Simulation summary

At the PET-OMat-S (machine-learned potential) level, Ta2NbN3 (P-62c) shows a modulus of rigidity (Hill average) of 175.1 GPa, a Young's modulus (Voigt–Reuss–Hill average) of 440.3 GPa, a highest zone-center phonon frequency of the computed cell of 663.8 1/cm, an energy of mixing ΔE_mix (reference states: TaN and NbN, both in space group P-62m) of 5.563 meV atom⁻¹, a polycrystalline Poisson's ratio ν (Hill average) of 0.258 and an aggregate compressional wave velocity V_P of 6.737 km s⁻¹. At the GGA-PBEsol level, Al2InPAs2 (P3m1) shows a modulus of rigidity (Hill average) of 35.65 GPa, a Young's modulus (Voigt–Reuss–Hill average) of 91.40 GPa, a single-crystal elastic constant C11 of 123.6 GPa, a single-crystal elastic constant C12 of 45.60 GPa and a single-crystal elastic constant C13 of 38.51 GPa. According to SevenNet-0 (machine-learned potential), MoZnN2 (P63/mmc) has a modulus of rigidity (Hill average) of 100.6 GPa, a Young's modulus (Voigt–Reuss–Hill average) of 276.0 GPa, a single-crystal elastic constant C11 of 477.7 GPa, a single-crystal elastic constant C12 of 285.9 GPa, a single-crystal elastic constant C13 of 277.1 GPa and a single-crystal elastic constant C33 of 609.0 GPa. According to PET-OMat-S (machine-learned potential), Ta2MnVPt4 (Cmmm) has a modulus of rigidity (Hill average) of 112.4 GPa, a Young's modulus (Voigt–Reuss–Hill average) of 285.4 GPa, a highest zone-center phonon frequency of the computed cell of 238.0 1/cm, an energy of mixing ΔE_mix (reference states: TaMnPt2 and TaVPt2, both in space group I4/mmm) of 16.76 meV atom⁻¹, a polycrystalline Poisson's ratio ν (Hill average) of 0.270 and an aggregate compressional wave velocity V_P of 4.577 km s⁻¹.